Compound, System, Theory, Shortest Mo–Mo bond length [Å], Maximum Mo–Mo bond length [Å], Distance from surface Mo to the bonded C atom of the adsorbate [Å]
clean Mo(110) surface, "surface Mo atom (bonded to 10 Mo, and to C of the adsorbate; level with the adsorbate-free surface's top heavy atom) beside intact adsorbed CF3COOH, surface concentration Γ = 0.89 nm⁻²", r2SCAN+rVV10, 2.66, 3.28, 2.21